When Laves phase Cu3Mg2Si is calculated with DFT (PBEsol), the density of states within about 0.4 eV of the Fermi level is 0.230 states/eV per atom.

We ran DFT (PBE) on AuPTeI (Pmc2_1) and found that its density of states within about 0.4 eV of the Fermi level is 0.424 states/eV per atom.

We ran MS2 on a neutral Ta vacancy in ordered Ta0.5Nb0.5C (P3m1) (supercell of 36 atoms) and found that its density of states within about 0.4 eV of the Fermi level is 0.570 states/eV per atom.

When rhodium silicide (Rh3Si2) (P-3m1) is calculated with r2SCAN meta-GGA, the density of states within about 0.4 eV of the Fermi level is 0.219 states/eV per atom.

We ran r2SCAN meta-GGA on 4H-gold and found that its density of states within about 0.4 eV of the Fermi level is 0.274 states/eV per atom.

When ordered NiGe0.625Si0.375 (Pm) is calculated with DFT (PBE), the density of states within about 0.4 eV of the Fermi level is 0.312 states/eV per atom.

We ran DFT (PBEsol) on tin silicide (Sn7Si5) (P3m1) and found that its density of states within about 0.4 eV of the Fermi level is 0.201 states/eV per atom.

When Sn incorporated on the Si sublattice (next to 3 Ni and 6 Pd) in palladium nickel silicide (PdNiSi) (P31m) (1 out of 9) is calculated with optB88-vdW, the density of states within about 0.4 eV of the Fermi level is 0.235 states/eV per atom.

When intermetallic BaSrHgBi2 (Ima2) is calculated with revTPSS, the density of states within about 0.4 eV of the Fermi level is 0.233 states/eV per atom.

When a neutral Se vacancy in PtSSe (P2_1/m) (supercell of 24 atoms) is calculated with PBE+D3(BJ) (remark: doubtful: the average over energy may be far from the value at the Fermi level itself, and can even change the other way), the density of states within about 0.4 eV of the Fermi level is 0.276 states/eV per atom.

When a neutral Zn vacancy in LiRuZn2 (Fm-3m) (32-atom cell) is calculated with DFT (PBE), the density of states within about 0.4 eV of the Fermi level is 0.601 states/eV per atom.

When a neutral Ti-on-Zr antisite in Zr2Ti3N5 (C2/m) (30-atom cell) is calculated with DFT (PBEsol), the density of states within about 0.4 eV of the Fermi level is 0.410 states/eV per atom.

When Ta incorporated on the Zr sublattice in intermetallic ZrV2 (I4_1/amd) (biaxial ε_∥ = +2.4% on (001), 12.5% Ta) is calculated with optB86b-vdW, the density of states within about 0.4 eV of the Fermi level is 1.686 states/eV per atom.

When ordered In0.5Ga0.5As0.5Sb0.5 (P3m1) is calculated with DFT (PBEsol), the density of states within about 0.4 eV of the Fermi level is 0.137 states/eV per atom.

When a sheet of SnGeS2TeSe is calculated with DFT (PBEsol), the density of states within about 0.4 eV of the Fermi level is 0.238 states/eV per atom.

When neutral interstitial Ga in Ga3PSb2 (P3m1) (supercell of 24 atoms) is calculated with DFT-LDA, the density of states within about 0.4 eV of the Fermi level is 0.128 states/eV per atom.

We ran PBE+D3(BJ) on As incorporated on the C sublattice in CSi3 (R3m) (1 out of 7) (remark: doubtful) and found that its density of states within about 0.4 eV of the Fermi level is 0.194 states/eV per atom.

We ran r2SCAN meta-GGA on Si2CGe (P3m1) and found that its density of states within about 0.4 eV of the Fermi level is 0.183 states/eV per atom.

When neutral Nb on the Cr site in C15 Cr2Nb (Fd-3m) (supercell of 24 atoms) is calculated with TPSS (remark: doubtful: the average over energy may be far from the value at the Fermi level itself, and can even change the other way), the density of states within about 0.4 eV of the Fermi level is 0.957 states/eV per atom.

We ran PBE+D3(BJ) on Ta incorporated on the Nb sublattice in niobium tungsten oxide (NbWO4) (P-6m2) (1 out of 4) and found that its density of states within about 0.4 eV of the Fermi level is 0.331 states/eV per atom.

When L12 Pt3Cu is calculated with DFT-LDA, the density of states within about 0.4 eV of the Fermi level is 0.792 states/eV per atom and the energy of mixing from Pt and Cu in the Fm-3m structure is -104.1 meV/atom.

We ran DFT (PBE) on niobium lead sulfide (NbPbS2) (P6_3/mmc) (remark: doubtful) and found that its density of states within about 0.4 eV of the Fermi level is 0.342 states/eV per atom.

When V3Cr (Fm-3m) is calculated with r2SCAN meta-GGA, the density of states within about 0.4 eV of the Fermi level is 1.355 states/eV per atom.

When a neutral Ni vacancy (site 2 of 3) in cobalt nickel silicide (CoNi3Si4) (Pm) (supercell of 32 atoms) is calculated with DFT (PBEsol), the density of states within about 0.4 eV of the Fermi level is 0.296 states/eV per atom.